Computed values

According to PBE0 with 15% exact exchange, Th$_{4}$TiGe$_{4}$MoN$_{14}$ in P$\bar{4}$, no. 81 (share: 15) has a band gap by PBE0 with 15% exact exchange of 2.93 eV.
At the DFT-r2SCAN level, Hf3TaAl2C2 in P3m1 shows a shear modulus of 119 GPa and a Young's modulus of 286 GPa.
According to DFT-r2SCAN, HgCdZn in I4mm, no. 107 has a bulk modulus of 54 GPa.
At the r²SCAN+rVV10 level, TmAgPo2 in P-3m1 (remark: 4f levels left out) shows a calculated band gap of 0.68 eV.
At the AMSET without the carriers' screening of phonons (r²SCAN's bands fitted to HSE06's, with spin-orbit coupling) level, Pb$_{2}$Ce$_{2}$N$_{2}$Se$_{3}$ in R$\bar{3}$m, no. 166 (temperature: 600, bands: hse06, carriers: electrons, doping: 19) shows a Seebeck coefficient with 10¹⁹ electrons per cm³ at 600 K by AMSET of -687 μV/K, a peak power factor with electrons at 600 K by AMSET of 1.1 μW/(cm K²), a peak power factor with electrons at 600 K by AMSET along the best axis of 1.5 μW/(cm K²), a ratio of the best axis's peak power factor with electrons at 600 K by AMSET to the worst axis's at that doping of 5.6 and a peak figure of merit with electrons at 600 K for an assumed lattice of 0.06.
At the r²SCAN+rVV10 level, Pt4Ge3Sb2Te3 in P1 shows a magnetic moment of 0.00 μB per atom.
At the DFT-r2SCAN level, Fe$_{2}$CoNi in Pmmm, no. 47 shows a volume of 11.4 Å³ per atom.
According to r²SCAN+rVV10, the (110) surface plane of Ba2HfNbO6 in Fm-3m, No. 225 has a work function of 2.93 eV.
At the SCAN level, KBa$_{2}$VMo$_{2}$O$_{9}$ in P$\bar{3}$m1, no. 164 shows a largest atomic moment of 1.45 μB, a magnetisation of 0.00 T, a size of the spin polarisation at Fermi level of 0.00 % and a lead of parallel spins over the best other order of -22 meV per magnetic atom.
At the r²SCAN0 level, Ba$_{2}$Hg(BO$_{3}$)$_{2}$ in C2/m, no. 12 shows a formation energy of -2.50 eV per atom.
At the DFT-PBEsol level, PaH in Fm$\bar{3}$m, no. 225 shows a volume of 14.2 Å³ per atom.
According to DFT-r2SCAN, TiRu$_{6}$Ga$_{5}$ in Cmmm, no. 65 has a bulk modulus of 228 GPa.